Formula & Space group & Case & Method & Remark & Result \\
\hline
AlC₂InTi₄ & P-6m2, No. 187 & Al_{Ti}× (site 1 of 2), supercell size: 32 atoms & PBEsol & - & density of states within about 0.4 eV of the Fermi energy 0.400 states/eV per atom \\
Co₂Pd & I4/mmm, No. 139 & Ni_{Pd}, Ni doping level: 20% & PBE & - & lattice parameter a 2.610 angstrom; c-axis lattice parameter 10.72 angstrom; average distance from the dopant site to its 12 nearest neighbors 2.601 angstrom; ΔV_atom/V_atom -2.484 % \\
AsFe₂IZr₂ & R3m, No. 160 & Pb_{As}, 1 in every 4 substituted & PBE & - & lattice parameter a 4.262 angstrom; c-axis lattice parameter 20.98 angstrom; average distance from the dopant site to its 10 nearest neighbors 2.870 angstrom; ΔV_atom/V_atom 2.592 % \\
HfSSe & C2/m, No. 12 & - & LDA & - & volume 22.0 Å³ per atom \\
zinc-blende Sn₀.₅Ge₀.₅ & - & (110) face, 11.0 Å film with H-terminated surfaces & PBE & - & E_vac − E_CBM 4.16 eV \\
GdPt₃ & - & thin (111)-oriented layer, ~9 Å thick, outermost Gd replaced by Sc & PBEsol & - & work function Φ 4.90 eV \\
ordered Hf₀.₂Zr₀.₈N & I4/m, No. 87 & (001) face, 4.5-Å-thick slab & PET-OMat-S (machine-learned potential) & - & surface energy 1.24 J/m² \\
C₃NbSi₂ & P3m1, No. 156 & Nbᵢ×, 24-atom supercell, elemental reference states & PBEsol & - & E_form 4.06 eV \\
HfZr3Sn4S16 & P2/m & - & PBEsol & - & volume 23.0 Å³ per atom \\
Bi₃PSb₄Sr₄ & I4mm, No. 107 & - & LAK & doubtful: it includes the strain energy of another functional's geometry & SrSbP–SrSbBi mixing energy (P4/nmm endmembers as reference) 32.62 meV/atom \\
C₃Si₅ & Pm, No. 6 & Va_{C}× (site 2 of 3), supercell size: 32 atoms & LAK & - & density of states within about 0.4 eV of the Fermi energy 0.096 states/eV per atom \\
CuS₄Ti₂ & I4₁/amd, No. 141 & In_{Cu}, 1 in every 4 substituted & PBE & - & density of states within about 0.4 eV of the Fermi energy 0.564 states/eV per atom \\
ordered PtSe₀.₂₅S₁.₇₅ & P3m1, No. 156 & - & PET-OMat-S+D3(BJ) (machine-learned potential) & - & lowest optical phonon frequency at Γ (imaginary shown as negative) 114.7 cm-1 \\
ordered MgBr₁.₅Cl₀.₅ & Cm, No. 8 & - & PBE+D3(BJ) & - & me* 0.31 m₀ \\
AgBr₂K & P-3m1, No. 164 & (10-10) face, 14.7-Å-thick slab & r²SCAN & - & average nearest-neighbor distance 2.946 angstrom; vertical distance between the film's topmost and bottommost nuclei 13.41 angstrom; shortest interatomic distance 2.806 angstrom \\
mercuric sulfate & Pmn2₁, No. 31 & (100) face, 6.6-Å-thick slab & PBE & - & E_vac − E_CBM 5.63 eV \\